Calculated properties

ωB97M-V//r²SCAN+rVV10 predicts that the reaction Ru(tmm)(CO)3 → Ru(tmm)(CO)2* + CO (Ru(tmm)(CO)3 = tricarbonyl(trimethylenemethane)ruthenium) at a full inhibitor layer of trichloro(propyl)silane (bound by Si(nPr)Cl3 + H* → SiC3H7Cl2* + HCl; 2.6 per nm²) on a-Si$_{3}$N$_{4}$ with an areal density of 4.3 per nm² for NH$_{2}$ and 4.3 per nm² for NH (1.16 nm² of surface per supercell) (remark: not checked against measurements; its edge-sharing tetrahedra may be unusually reactive; one patch of a glass that a learned potential made; the slab has a lower form) has a final-state energy with products adsorbed, relative to reactants at infinite separation of 0.80 eV and a net reaction energy with reactants and products at infinite separation of 0.99 eV. rev-vdW-DF2//r²SCAN+rVV10 predicts that the reaction iPrOH → C3H7O* + H* (by C-H scission; iPrOH = isopropanol) on clean Mo(110) (1.12 nm² of surface per supercell) (remark: not checked against measurements) has an annealed-surface reaction energy, separated reactants to adsorbed products of -1.56 eV. r²SCAN+rVV10//rev-vdW-DF2 gives the reaction Al(acac)(CH3)2* → Al(acac)(CH3)* + CH3* on Al/Co-terminated CoAl(110) (acac: acetylacetonate) (remark: this method puts whole depositions too far uphill; the program warned about an electronic state; the slab's lower magnetic state isn't used) a ΔE$_{rxn}$ (species adsorbed separately) of -0.41 eV. RPBE//rev-vdW-DF2 predicts that decomposition of adsorbed CHNH to adsorbed CH and adsorbed NH on Ni/Si-terminated NiSi(111) (remark: not checked against measurements) has a ΔE$_{rxn}$ (species adsorbed separately) of -0.44 eV.